optB86b-vdW predicts that HfSnS3Se (P3m1) has a computed width of the largest electronic gap close to EF of 0.566 eV and a computed ε(lowest unoccupied) − ε(highest occupied) of 0.566 eV.
PBE predicts that a (11-20)-oriented surface of Cd2SeTe (R3m, No. 160) (8.9 Å thick film) has a computed smallest direct gap of 1.379 eV.
WC predicts that the point defect As_Se in Mg3S2Se (P-3m1, No. 164) (substituted fraction x = 1/4) (remark: doubtful: the moment doesn't fit the electron count, so bands are partly filled on this k-mesh) has a M_tot per cell of 0.555 μ_B and a maximum atom-resolved spin moment of 0.218 μ_B.
PBEsol predicts that a two-dimensional structure of indium(II) sulfide (P63/mmc, No. 194) (3 layers thick) has a CBM depth below vacuum of 4.84 eV.
revPBE gives a (10-10)-oriented surface of MgCdZnTe3 (P63mc, No. 186) (11.6 Å thick film) (remark: doubtful: it includes the strain energy of another functional's geometry) a surface energy σ of 0.19 J/m2.
LDA gives the point defect Ti_In⁰ in Ti4InAlC2 (P-6m2, No. 187) (32-atom supercell at -1.5% (0001) epitaxial strain) a density of electronic states g(E) within roughly 0.4 eV on either side of the Fermi level of 0.569 states/eV per atom.
r2SCAN predicts that the point defect Lu_Sc in ScSn3 (P63/mmc, No. 194) (16.7% Lu substitution) has a density of electronic states g(E) within roughly 0.4 eV on either side of the Fermi level of 0.543 states/eV per atom.
HSE06+D3(BJ) predicts that a (10-10)-oriented surface of wurtzite zinc monoselenide (10.3 Å thick film) has an ionization energy of 6.25 eV. As measured, ZnSe (F-43m) has an ionisation energy of 6.76 eV.